At the DFT-r2SCAN level, a vacancy of N next to interstitial H in wurtzite GaN [P63mc] (charge 0, Cs symmetry, atom: the defect's H, with 2 Ga as neighbours) shows a single-atom (Einstein) wavenumber (stiffest axis, with all other atoms held) of 1774 cm-1, a single-atom (Einstein) wavenumber (middle axis, with all other atoms held) of 809 cm-1 and a single-atom (Einstein) wavenumber (softest axis, with all other atoms held) of 747 cm-1.
According to DFT-PBEsol, the band of the antisymmetric N-H stretch of NH2 bonded to Si (one mode per cell) at the reacting site before the step N-MoF5* + N2H4 → N-MoF4(NHNH2)* + HF (earlier: MoF6 binds at N-H and loses F as HF; one surface proton had also moved) on β-Si3N4(0001) surface terminated with 6.0 NH2 and 6.0 NH per nm² (1.5 nm² cell) (remark: such values missed their lab check in r2SCAN+rVV10) has a harmonic wavenumber of 3504 cm-1.
At the DFT-r2SCAN level, a Zn atom (bonded to 4 O; to 5 O without the defect; 3.62 Å from the defect) at an O vacancy (charge 0; the missing O was bonded to 1 In, 1 Ga and 1 Zn; nearest metals Ga at 1.4 Å, Zn at 1.5 Å, In at 2.8 Å, Ga at 3.3 Å and Zn at 3.5 Å) in amorphous In-Ga-Zn-O (In:Ga:Zn = 1:1:4) (remark: such values missed their lab check; a learned potential made the glass) shows a quadrupole coupling C_Q of ⁶⁷Zn of -8.6 MHz and a field-gradient asymmetry η of 0.47.
According to r2SCAN+rVV10, a surface O atom (bonded to Ir, and to C and Mo of the adsorbate; 0.9 Å above the adsorbate-free surface's top heavy atom) beside intact adsorbed Mo(CO)6 on p(2×2)-O/Ir(111) (0.25 ML, fcc hollow) (coverage 0.98 per nm²) (remark: partly dissociated, with a bond stretched by over 18%; at best metastable, as a reacted form is lower; a bond of the surface opens) has a bond length O-Ir of 2.21 Å, a bond length O-C (to the adsorbate) of 1.27 Å and a bond length O-Mo (to the adsorbate) of 2.20 Å.